CoGe2 (C2/m) by r2SCAN meta-GGA -> bulk modulus 137 GPa
ordered In0.6Al0.4P (R3m) by PET-OMat-S (machine-learned potential) -> bulk modulus 67 GPa
TaNi3 (P63/mmc) by SevenNet-0 (machine-learned potential) -> bulk modulus 230 GPa
Sc2Nb6AsP3 (Amm2) by PET-OMAD-S (machine-learned potential) -> bulk modulus 160 GPa
VCrB2 (Cm) by SevenNet-0 (machine-learned potential) -> bulk modulus 289 GPa
Mn2Ti2CSi2 (I4/mmm) by HSE06 hybrid DFT (remark: doubtful) -> bulk modulus 126 GPa
NbMo2CrN4 (P3m1) by MACE-MPA-0 (machine-learned potential) -> bulk modulus 371 GPa
HgInPS (R3m) by PET-OMat-S (machine-learned potential) -> bulk modulus 52 GPa
ScSeF (C2/m), on the lattice of InSeF by SevenNet-0+D3(BJ) (machine-learned potential) -> bulk modulus 31 GPa
Zr2Ti2Zn (Cmmm), on the lattice of Zr2Ti2Ag by PET-OMat-S (machine-learned potential) -> bulk modulus 78 GPa
MnRu4Si3 (I4/mmm) by r2SCAN meta-GGA -> bulk modulus 265 GPa
SrIn (Cmcm) by r2SCAN meta-GGA -> bulk modulus 29 GPa